DFT results

Sb2Se2Te in R3m, Ge substituting for Se (6-fold site), 1 in 14 / LDA (remark: doubtful: the k-points may have missed a band edge, or a crossing of bands) / computed widest gap near the Fermi level 0.422 eV